Calculated properties

1. Si39C41 (No. 81): DFT (r2SCAN) electronic contribution to the dielectric constant from r2SCAN 6.57
2. Ho5Pt4 (No. 62), (021) face: DFT (r2SCAN) vacuum work function 3.33 eV